DFT results

cubic BAs (space group F4̄3m, #216), Si(As)–Hᵢ center, defect charge of 0 by DFT (r2SCAN) (remark: such values missed their lab check, which had only other elements; one k-point can split like atoms by about 0.3 eV) -> initial-state B 1s core-level shift ΔEB with respect to the perfect crystal for the atom at 4.9 Å from the defect centre 0.07 eV